Computed values

Q: What does PBEsol give for BeCdHgS3 [P3m1, trigonal]?
A: The V/N is 21.3 Å^3/atom.

Task: estimate the r²SCAN result for TaFeCo2As2 [Pmc21, orthorhombic].
Answer: V/N 13.3 Å^3/atom

Task: estimate the PET-MAD-S 1.6 (machine-learned potential) result for Cs4CuAgAs2 [C2/m, monoclinic].
Answer: V/N 36.1 Å^3/atom

Task: estimate the HSE06 result for Co5RuGe2Si [Amm2, orthorhombic] (remark: doubtful: it relaxed to a cell whose proportions differ from the given one's by over 8%).
Answer: V/N 12.8 Å^3/atom